Ba$_2$Ag (space group I4/mmm) / BLYP (remark: doubtful: it relaxed to a cell whose proportions differ from the given one's by over 8%) / average volume per atom 42.6 Å³ per atom